Computed values

TPSS gives ordered Hf<sub>0.5</sub>Zr<sub>0.5</sub>O<sub>2</sub> [P-4m2] (biaxially strained by -0.75% in the (001) plane) a calculated smallest direct gap of 4.672 eV.
r²SCAN predicts that Cd2 O6 Si1 Sn1 [R3] (fixed Mg<sub>2</sub>SnSiO<sub>6</sub> cell) (remark: doubtful) has a hole mass (harmonic mean over directions) of 1.809 m_e.
MACE-MPA-0 (machine-learned potential) predicts that Pb4SSe2Te [Cm] (remark: without LO-TO splitting) has a highest zone-center phonon of 165 cm⁻¹.
LDA predicts that ordered InAs<sub>0.75</sub>P<sub>0.25</sub> [P-43m] (remark: doubtful) has a Vickers hardness (empirical estimate) of 3.617 GPa, a longitudinal speed of sound in a polycrystal of 4.141 km/s, a transverse speed of sound in a polycrystal of 2.088 km/s and an elastic Debye temperature of 232.3 K.
rev-vdW-DF2 predicts that Hf1 O4 Sn1 [P-4m2] has a calculated band gap of 1.79 eV.
HSE06 predicts that a sheet of MoS3 has an electron affinity of 5.60 eV.
PBE predicts that Fe1 O3 Y1 [Pm-3m] has a lowest optical phonon at the zone centre (negative if imaginary) of -119.6 cm⁻¹.
PBE gives a sheet of In4 S1 Se1 Te2 (remark: doubtful) an ionization energy of 5.32 eV.